Computed values

Compound & Functional & Remark & Electron barrier [eV] & Hole barrier [eV] \\
\hline
1L-arsenene on a TaC(100) electrode & r²SCAN+rVV10 with HSE06 band edges & this method failed a lab check: a barrier's change between two contacts, against spectra & 0.286 & 1.818 \\
Ba4As2O(101) with an InBi(001) overlayer & r²SCAN+rVV10 with HSE06 band edges & this method failed a lab check: a barrier's change between two metals on one substrate & 0.55 & 0.58 \\